First-principles data

Compound & Space group & System & Theory & Remark & Result \\
\hline
a-InGaZnO4 (low density, 5.24 g/cc) & - & O atom (bonded to 2 In and 1 Ga at 1.83 to 2.13 Å) (the lower in coupling of 2 such), melt-quench model no. 1, without defects & LAK on r2SCAN geometries & such values missed their lab check; a learned potential made the glass & ¹⁷O QCC (C_Q) 3.82 MHz \\
SiO2(101) (α-cristobalite, single SiOH: 4.9 nm⁻²) & - & C atom (bonded to H, 2 C and La; one of 15 alike) of intact adsorbed LaCp3, adsorbate coverage of 0.61 per nm² & PBEsol ΔSCF on r2SCAN+rVV10 geometries & its lab check passed, but had no case like this; less sure, as electrons probably drifted into a level that the hole pulls down & C 1s BE (vs. E_vac of the adsorbate-free surface, one-point calibration to experiment) 289.20 eV \\
diamond cubic silicon & Fd-3m, cubic & rhenium interstitial (Re_i), lowest-energy configuration for each charge state & DFT-HSE06 & - & relaxation volume ΔV_rel of the +1 charge state, Fermi energy at the valence band edge 1.8 Å^3; relaxation volume in charge state +1 with the Fermi level at the conduction band minimum -1.0 Å^3; ∂E^f/∂ε_biax, (001) plane, tensile ε > 0, q = +1, EF = VBM -14 meV/%; dE^f/dε under [110] uniaxial tension, charge state +1, EF = EV -7 meV/% \\
I⁻ production by DEA to gas-phase InCl2I with InCl2 as the neutral fragment & - & - & CCSD(T)//ωB97X-D3(BJ) & not checked against measurements & 0 K thermochemical threshold energy -0.33 eV \\
amorphous TiO2 with 4.1×10¹⁴ OH/cm² & - & reaction O-H* + TiCl4 → O-TiCl3* + HCl at a full inhibitor layer of butanethiol (bound by BuSH + OH* → C4H9S* + H2O; 2.7 per nm²), less one molecule per cell,, 1.46 nm² slab cell, gas phase at 10 Pa & transition-state theory on HSE06-D3(BJ)//r2SCAN+rVV10 & not checked against measurements; a higher saddle may lie on the way; an unconfirmed saddle; one patch of a glass that a learned potential made; with estimated vibrations & log10(r_net / s⁻¹) per site at 150 °C, competing reactions neglected 2.0; log10(r_net / s⁻¹) per site at 250 °C, competing reactions neglected 3.9; log10(r_net / s⁻¹) per site at 350 °C, competing reactions neglected 4.2 \\
interstitial N in the stack Mo(110)/amorphous SiO2/Mo(110), with 1.8 additional O/nm² & - & in the outermost atomic layer of the electrode at interface 1, areal density 8.9×10¹³ cm⁻² & LAK & one site in one model & Bader partial charge of N -1.49 e \\
α-AlF3(01-12), five-coordinated site & - & ligand transfer F* + TiCl4 → Cl* + TiFCl3, which hands Cl to a top Al atom (originally bonded to 5 F), 1.92 nm² slab cell & rev-vdW-DF2//r2SCAN+rVV10 & not checked against measurements; the ligand ends on another atom & energy of the separated products relative to the separated reactants 0.14 eV; product desorption energy 0.32 eV \\
amorphous Ga-Zn oxide (Ga:Zn = 1:1) & - & Zn atom (bonded to 4 O at 1.93 to 2.04 Å), defect-free, quenched sample 1 & HSE06 on r2SCAN geometries & such values missed their lab check; a learned potential made the glass & C_Q(⁶⁷Zn) 16.3 MHz \\
clean a-HfO2 slab & - & surface Hf atom (bonded to 7 O; 2.2 Å below the surface's top heavy atom; one of 2 alike) & PBEsol ΔSCF on r2SCAN+rVV10 geometries & its lab check passed, but had no case like this; one small patch, and a learned potential made the glass; less sure for a transition metal in a compound & Hf 4f7/2 BE shift from the substrate signal 0.24 eV \\
alpha-Al2O3 & R-3c & Ru on Al's site, net spin 1 μB at charge 0 and 0 μB at charge -1 & HISS & such values missed their lab check & Eem for electron capture at q = 0 (vertical, if radiative) 3.39 eV; vertical optical transition energy for electron ionization at q = -1 5.66 eV; vertical photoluminescence energy for hole capture at charge -1 3.78 eV; Franck-Condon photoionization energy for hole release from charge 0 6.06 eV \\
adsorbed cyclo-CCH2CH(O)CHCHCH on the (110) surface of molybdenum & - & - & rev-vdW-DF2 & - & shortest interfacial O–Mo bond, adsorbate O to surface Mo 2.15 Å; shortest interfacial C–Mo bond, adsorbate C to surface Mo 2.16 Å; adsorbate O–C bond length 1.49 Å; maximum C-C bond length within the adsorbate 1.54 Å \\
P42/nmc tetragonal ZrO2, Mg on 3.12% of cation sites, compensating O vacancies on 1.56% of O sites & - & lattice-matched to the polar phase's (111) plane under -2% biaxial strain, own minimum-energy orientation, cation disorder from a single Zr31MgO63 SQS & DFT-PBEsol & not checked against measurements & tr(ε∞)/3 5.48 \\